formula & symmetry & method & remark & mixing enthalpy with respect to Cmmm MnPtNi₄ and Cmmm FePtNi₄ [meV per atom] \\
\hline
MnFePt₂Ni₈ & C2/m, No. 12 & rev-vdW-DF2 & doubtful: it includes the strain energy of another functional's geometry & -0.644 \\